Calculated properties

clean RuAl(110) surface, surface Ru atom (bonded to 6 Al and 4 Ru, and to S of the adsorbate; 0.2 Å above the adsorbate-free surface's top heavy atom; one of 2 alike) beside reacted SF4 (split into FS (on Ru), F (on Al) and 2 × F (on Al and Ru)), θ = 1.00 nm⁻²; RPBE ΔSCF on r2SCAN+rVV10 geometries (remark: its lab check passed, but had no case like this; other products may be lower); ΔEB(Ru 3d5/2) relative to the substrate line: 0.38 eV
zinc-blende SiC, V(C), 3C polytype, charge +1, spin 1/2, about Cs symmetry, nucleus: Si with 3 C at 1.86 to 1.90 Å, with the most spin; r2SCAN on HSE06 geometries (remark: the isotropic part lacks core polarization); A_iso(²⁹Si): -148 MHz; ²⁹Si anisotropic hyperfine parameter b (with A∥ = a + 2b): -18.6 MHz
amorphous Si₃N₄ film surface with NH₂ and NH site densities of 4.3 and 4.3 nm⁻², respectively, reaction N-H* + Ru(EtCp)2 → N-Ru(EtCp)* + EtCpH (Ru(EtCp)2 = bis(ethylcyclopentadienyl)ruthenium) at a full inhibitor layer of CF3COOH (bound by CF3COOH + NH2* → C2O2F3* + NH3; 3.4 per nm²), less one molecule per cell,, 1.16 nm² periodic slab, gas held at 10 Pa; transition-state theory on r2SCAN+rVV10 (remark: not checked against measurements; its edge-sharing tetrahedra may be unusually reactive; one patch of a glass that a learned potential made; the slab has a lower form; with estimated vibrations); log10 of the net rate per site in s⁻¹ at 150 °C, for this reaction in the absence of competing ones: -25.9; log10 of the net rate per site in s⁻¹ at 250 °C, for this reaction in the absence of competing ones: -21.2; log10 of the net rate per site in s⁻¹ at 350 °C, for this reaction in the absence of competing ones: -18.0
organosilicate glass (SiCOH) with two methyl groups to three Si (modelled as Si27C18O45H54), reaction Si-CH3 + H2 → Si-H + CH4 of one molecule with one Si-CH3 bond, at one 1.84 Å bond picked for a low product, with the attacked Si bonded to 3 O and 1 C, and the leaving C to 3 H and 1 Si at angles of 107°, 112° and 113° to the bond; transition-state theory on r2SCAN+rVV10 (remark: not checked against measurements; the glass is a bond-switching model; other bonds change too; no tunnelling or back reaction); log10(A/s⁻¹) at 25 °C (ZPE term included in A): 10.4; base-10 logarithm of the unimolecular rate constant in s⁻¹ for reaction of the pre-reactive complex at 400 °C: -11.9; decadic logarithm of the rate in s⁻¹, normalised per bond, with the dissolved molecules in equilibrium with 1 bar of gas at 400 °C: -16.3; log10(A/s⁻¹) at 400 °C (ZPE term included in A): 10.4; base-10 logarithm of the unimolecular rate constant in s⁻¹ for reaction of the pre-reactive complex at 900 °C: -2.5; decadic logarithm of the rate in s⁻¹, normalised per bond, with the dissolved molecules in equilibrium with 1 bar of gas at 900 °C: -6.5
α-cristobalite SiO2(101) with 4.9 single silanols per nm², etch step (*O)2TiF2 + HCl(g) → (*O)TiClF2 + *OH (HCl breaking the Ti-O back bond; once the site has reacted with 1 HF; Ti in place of the reacting Si atom; the site also has a dative bond to *OH), 1.63 nm² cell; transition-state theory on RPBE//r2SCAN+rVV10 (remark: r2SCAN+rVV10 missed its lab check on barriers); log10 of the reaction rate per free site in s⁻¹ from the gas phase at 1 Torr and 25 °C: -12.7; log10 of the reaction rate per free site in s⁻¹ from the gas phase at 1 Torr and 250 °C: -6.3; log10 of the reaction rate per free site in s⁻¹ from the gas phase at 1 Torr and 600 °C: -2.8
a-InGaZnO₄ cooled at a rate of 3 × 10¹² K/s, Ga atom (bonded to 4 O; 2.71 Å from the defect) at interstitial H (charge -1; as H on metal; nearest metals In at 1.9 Å, In at 2.0 Å, Ga at 2.7 Å, Ga at 2.8 Å and Zn at 3.0 Å); r²SCAN (remark: not checked against measurements; a learned potential made the glass; usually not the lowest form at this charge; without the cell's charged background, about 0.2 eV higher per unit of positive charge; with the core hole its sign may differ); Ga 1s binding energy shift in the initial-state approximation, relative to the Ga mean in the pristine film: -0.05 eV; initial-state contribution to the Ga 1s binding energy shift, referenced to the same atom with no defect present: -0.05 eV
amorphous multicomponent oxide with In, Ga and Zn cations in a mole ratio of 2:1:2, O atom (bonded to 3 In; 3.08 Å from the defect) at an O vacancy holding one H (charge -1; as H on metal; the missing O was bonded to 3 In and 1 Ga; nearest metals Ga at 1.6 Å, In at 2.2 Å, In at 2.4 Å, In at 2.5 Å and Ga at 3.4 Å); HSE06 on r2SCAN geometries (remark: such values missed their lab check; a learned potential made the glass; it may ionize in a larger cell; metals trap two of the electrons, and in HSE06 such forms are almost never as stable as charge +1; includes a lasting rearrangement of the glass); oxygen-17 quadrupolar coupling C_Q: 5.38 MHz
H-decorated Σ17 [001](530) symmetric tilt GB of bcc-Mo, solute in interstitial positions, 3.46 per nm² of boundary area; PBEsol + Landauer transport (remark: the same calculation in r2SCAN missed its lab check on pure metals' clean boundaries; the solute changed the boundary's structure; may not be converged); solute-induced increase in specific grain boundary resistance: -0.014 fΩ m²; resistance–area product (RA): 0.797 fΩ m²; R̄: 49.6 %; area-normalised Landauer conductance, G/A: 0.6229 ×10¹⁵ S/m²
CO on the AlN(0001) surface with 3/4 ML NH₂ and 1/4 ML NH₃ on the top Al atoms, non-dissociative adsorption, θ = 1.00 nm⁻²; r2SCAN+rVV10 (remark: the slab has an unscreened polarization field); distortion energy of the surface on adsorption: 0.00 eV; adsorbate deformation energy: 0.00 eV; adsorbate-surface interaction energy relative to the deformed fragments: -0.14 eV; change in nonlocal dispersion energy on adsorption: -0.08 eV; ΔZPVE upon adsorption: 0.02 eV; maximum harmonic frequency of the adsorbate: 2177 cm^-1
gaseous Si(O)H(OH), name: hydrido(hydroxo)oxosilicon; B2GP-PLYP-D3(BJ)//ωB97X-D3(BJ) (remark: not checked against measurements); first vertical ionization energy: 11.07 eV; adiabatic ionization potential: 10.54 eV; electron affinity (adiabatic): 0.48 eV; anion vertical electron detachment energy (VEDE): 1.55 eV
Mo(CH₃NCH₂) adsorbate on the Si termination of hexagonal MoSi₂(10-11); rev-vdW-DF2; adsorbate net charge from Bader charge analysis: -0.51 e; work function shift on adsorption at 1 adsorbate per 1.07 nm²: -0.98 eV; maximum harmonic vibrational wavenumber of the adsorbate: 2976 cm^-1
slab of hexagonal wurtzite Al₀.₆₇Sc₀.₃₃N(0001) in contact on both sides with the (0001) surface of short-circuited ruthenium electrodes, thickness: 6 cation planes, alloy ordering: zigzag chains of the minority cation, electrodes: hcp Ru strained to the film, model: abrupt, single-domain; LDA on r2SCAN+rVV10 geometries (remark: the same calculation in r2SCAN+rVV10 missed its lab check; the film is so thin that its interfaces distort its middle; includes any change in the interface's bonding); ΔφBn on switching P from pointing toward the electrode to pointing away from it: -0.47 eV
CH₂C(O)CHC(CH₂)O(ads) → CH₂C(CH)O(ads) + CH₂CO(ads) on Ru(10-15); r2SCAN+rVV10//rev-vdW-DF2 (remark: the same calculation in rev-vdW-DF2 missed its lab check); forward activation barrier from the adsorbed reactant: 1.10 eV
zinc-blende AlP, Ta(Al), charge q = 0, 2S = 2; r2SCAN + T-matrix and Boltzmann transport (remark: this method missed its lab check; leaves out scattering by the defect's spin or reorientation); defect concentration for a 10% reduction in lattice thermal conductivity at 300 K: 1.5e+18 cm^-3; defect concentration for a 50% reduction in lattice thermal conductivity at 300 K: 4.6e+19 cm^-3
free-standing fluorite-type CeO₂ (Fm-3m) nanosheet with (110) faces and 8 cation layers, surface loading of 2 H₂O for every 42 Å² of each face; r2SCAN+rVV10 (remark: not checked against measurements); CN_eff (cation layer 1 from the surface, two-face average): 6.5; CN_eff (cation layer 2 from the surface, two-face average): 7.9; CN_eff (cation layer 3 from the surface, two-face average): 8.0; CN_eff (cation layer 4 from the surface, two-face average): 8.0
[MoOF₅]²⁻ dissolved in water, doublet state, octahedral geometry; B3LYP-D4/C-PCM with 12 explicit outer waters; average bond distance r(Mo–F): 1.998 angstrom; mean distance from molybdenum to its oxo oxygen atoms: 1.684 angstrom; nHB donated to outer-shell waters: 0.00; total number of HBs accepted from the outer solvating waters: 6
aqueous oxidation of the Si-Si bond of Si(SiH3)2(OH)-SiH3 (a cluster model of silicon) by H2O2 with F⁻, extra explicit H2O: 3, etchant: 1 M and preassociated, oxidation: multistep; LC-ωPBE-D3(BJ)/SMD//B3LYP-D4 (remark: this method missed its lab check); Gibbs free energy of activation ΔG‡ at 25 °C for the greatest climb from the reactants or any previously reached minimum: 98.6 kJ mol⁻¹; base-10 logarithm of the per-bond Eyring rate in s⁻¹ at 25 °C and a pre-associated etchant concentration of 1 mol L⁻¹: -4.5
CH₃C(C)CH₂ adsorbed on the Mo/N-terminated (001) surface of β-Mo₂N; rev-vdW-DF2; adsorbate net charge from Bader charge analysis: -1.07 e; work function shift on adsorption at 1 adsorbate per 1.08 nm²: -0.36 eV; maximum harmonic vibrational wavenumber of the adsorbate: 3106 cm^-1
gas-phase reaction Te(NEtMe)2 + NH3 → Te(NH2)(NEtMe) + HNEtMe; ωB97M(2)//PBE0-D3(BJ) (remark: not checked against measurements; the barrier from the reactants' complex may be much higher); single-step enthalpy of the transition state relative to separated reactants at 298 K: 77.5 kJ mol⁻¹
hydroxylated m-ZrO₂(-111) with 4.5 bridging OH/nm², reaction [C6H6N]* + Ru(tmm)(CO)3 → [C6H6N]Ru(tmm)(CO)2* + CO (Ru(tmm)(CO)3 = tricarbonyl(trimethylenemethane)ruthenium) at a full inhibitor layer of aniline (bound by aniline + OH* → C6H6N* + H2O; 2.3 per nm²), slab cell with a surface area of 1.33 nm²; HSE06-D3(BJ)//r2SCAN+rVV10 (remark: not checked against measurements); ΔE, separated reactants → adsorbed products: 0.51 eV
wurtzite GaN with Zn on 16.7% of the cation sites and Ti on 16.7% of the cation sites, (0001) film at +2% biaxial strain, one quasi-random Ga32Zn8Ti8N48 cell; PBEsol (remark: not checked against measurements); longitudinal bulk acoustic wave velocity along the c axis, open circuit: 7.07 km/s
gaseous OF⁺, triplet, cation of: oxygen monofluoride; ωB97X-D3(BJ); O–F distance: 1.217 angstrom
the reaction Ta(NH2)Br2* → Ta(NH)Br2* + H* on N-terminated ε-TaN(10-11); harmonic transition-state theory on optB88-vdW//rev-vdW-DF2 (remark: the same calculation in rev-vdW-DF2 missed its lab check on barriers); base-10 logarithm of the forward reaction rate constant in s⁻¹ at 200 °C: 4.1; base-10 logarithm of the forward reaction rate constant in s⁻¹ at 300 °C: 5.6; base-10 logarithm of the forward reaction rate constant in s⁻¹ at 400 °C: 6.7; log10 of the reverse reaction rate per site in s⁻¹ at unit coverages and 300 °C: -8.0
gaseous Co(CO), name: carbonylcobalt; r2SCAN-D4//ωB97X-D3(BJ); first vertical ionization energy: 7.31 eV; adiabatic ionization potential: 7.28 eV
neutral loss of CO on electron ionization of gaseous Rh(CO)(PH₃) (products: Rh(PH₃)⁺ + CO + 2 e⁻); PBE0-D3(BJ)//ωB97X-D3(BJ) (remark: not checked against measurements); thermodynamic threshold (T = 0 K): 8.64 eV
amorphous RuO₂ film on Ru(0001) bearing 3.8 OH/nm² (model of the native oxide on Ru), reaction O-H* + MoOF4 → O-MoOF3* + HF, slab cell with a surface area of 1.57 nm²; r2SCAN+rVV10 (remark: this method missed its lab check on barriers; one patch of a glass that a learned potential made); ΔETS (vs. separated reactants): -1.09 eV
O vacancy with added N near the amorphous HfO₂/amorphous InGa₃Zn₂O₈ interface, distance from interface 2 into the amorphous HfO₂: 0.1 Å; HSE06 (remark: one site in one model; the defect moves or rebonds away from this site; a lower structure may be missing; includes a wider rearrangement of the stack; its depth differs with its charge; not checked against measurements); reaction energy for defect passivation using N₂ molecules as source or sink of atoms, Fermi level at the middle of the amorphous InGa₃Zn₂O₈ band gap (exothermic negative): 1.93 eV; reaction energy of passivation by NH₃ with release of 3/2 H₂, Fermi level at midgap of amorphous InGa₃Zn₂O₈ (negative = exothermic): 3.04 eV
alpha-Al2O3 [R-3c], C on O's site next to a vacancy of O, charge 0, C1 symmetry; PBEsol at r2SCAN's lattice; average distance between the defect C atom and 3 neighboring Al atoms: 1.872 angstrom
Ca₂N [R-3m, No. 166], r2SCAN lattice parameters and atomic positions; r²SCAN (remark: without dispersion, so weakly bound layers or chains may lie too far apart); Sharvin conductance per unit area through the (0001) plane: 0.0748 ×10¹⁵ S/m²; Sharvin conductance per unit area through the (10-10) plane: 0.287 ×10¹⁵ S/m²; Sharvin conductance per unit area through the (11-20) plane: 0.290 ×10¹⁵ S/m²; Sharvin conductance per unit area through the (10-11) plane: 0.285 ×10¹⁵ S/m²
Al2O3/SiO2 on Si(001), O atom (bonded to 2 Si at 1.61 to 1.65 Å with an angle of 138°; 3.4 Å from the defect's centre; 0.8 Å into the amorphous SiO2 from the Si/SiO2 interface at the channel's lower face) at a Si dangling bond (backed by three Si) (charge 0; spin moment 1 μB; 0.7 Å into the Si from the Si/SiO2 interface at the channel's lower face) in a stack; PBEsol ΔSCF on HSE06 geometries (remark: atoms' shifts narrowly missed their lab check; one small model of the interface); initial-state contribution to the O 1s core-level shift relative to the same atom without the defect: 0.00 eV; final-state term of ΔEB(O 1s) relative to the same atom in the defect-free model: -0.04 eV
amorphous In-Ga-Zn oxide (In:Ga:Zn = 2:2:1), In atom (bonded to 5 O; 2.48 Å from the defect) at interstitial H (charge -1; as a hydroxyl; nearest metals Zn at 2.4 Å, Ga at 2.5 Å, In at 2.5 Å, In at 3.0 Å and Ga at 3.2 Å); r²SCAN (remark: not checked against measurements; a learned potential made the glass; it may ionize in a larger cell; metals trap two of the electrons, and in HSE06 such forms are almost never as stable as charge +1; without the cell's charged background, about 0.2 eV higher per unit of positive charge; with the core hole its sign may differ); In 1s binding energy shift in the initial-state approximation, relative to the In mean in the pristine film: -0.15 eV; initial-state contribution to the In 1s binding energy shift, referenced to the same atom with no defect present: -0.07 eV
hexagonal BN, In(B); r2SCAN+rVV10 with HSE06 band edges (remark: a charge may not be stable; such peaks were too low in GaN); vertical emission energy for radiative hole capture by the -1 state: 2.95 eV